Calculated properties

formula	space group	case	theory	remark	theoretical bandgap [eV]
La5PSe4	I4/mmm	(110) surface, 9.0 Å film	DFT-HSE06	-	0.00
VTe2H	R3m	sheet, 2 layers	r2SCAN+D3(BJ)	-	0.97
Rh3Al4	R-3m	(0001) surface, 13.4 Å film	HSE12+SOC	-	0.00
Ra2GeO4	No. 139	(001) surface, 20.0 Å thick layer	HSE12s	-	3.10
ordered Sn0.75Ge0.25S0.25Se1.75	No. 8	isolated sheet, 2 ML	HSE06+D3	-	1.22
Ca8Mg2Rh	C2/m	(001) surface, 13.4 Å film	DFT-HSE06	-	0.00
ordered In0.625Ga0.375Te0.25Se0.75	No. 8	-	HSE06+D3	-	1.31
Cu2O3 (dicopper trioxide)	No. 43	(010) surface, 5.9 Å thick layer	HISS	-	2.01
MgCd3Zn2Te6 (magnesium cadmium zinc telluride)	No. 8	-	DFT-HSE06	-	1.84
Ti2SnO6	P-31m	(10-11) surface, 12.4 Å film	DFT-HSE06	-	3.97
ordered TlOCl0.5Br0.5	No. 25	-	HSE06+D3	-	1.81
Ta-Nb-Mo compound TaNb3Mo	No. 2	-	DFT-PBEsol	-	0.00
Mo-Rh-Al compound MoRh2Al	No. 123	(110) surface, 9.9 Å thick layer	DFT-r2SCAN	-	0.00
Fe-Ga compound Fe5Ga	No. 12	(100) surface, 6.9 Å thick layer	DFT-HSE06	-	0.00
V-W-Ru compound V4WRu	No. 65	(100) surface, 6.3 Å thick layer	DFT-HSE06	-	0.00
Sr2Pt2Pd2P3 (strontium platinum palladium phosphide)	No. 119	(100) surface, 4.2 Å thick layer	DFT-PBEsol	-	0.00
Co2ZrGe2 (cobalt zirconium germanide)	No. 69	-	HISS+SOC	-	0.00
Ni-Al compound Ni5Al	No. 59	(001) surface, 9.9 Å thick layer	HSEsol	-	0.00
LaBiO2Se	No. 11	(010) surface, 8.1 Å thick layer	HSE12s	-	3.06
Mg-Pd-Sn compound Mg2Pd3Sn	No. 164	(11-20) surface, 11.3 Å thick layer	DFT-HSE06	-	0.00
Co5Se8	F-43m	-	DFT-r2SCAN	-	0.00
Cs2CaCd2S4 (cesium calcium cadmium sulfide)	No. 12	(010) surface, 6.3 Å thick layer	DFT (LDA)	doubtful: the cell's symmetry or starting geometry may have kept it from a lower structure	0.88
Rh2Si (rhodium silicide)	No. 62	-	DFT-r2SCAN	-	0.00
Cs2CdGeS4	No. 82	-	DFT-HSE06	-	3.26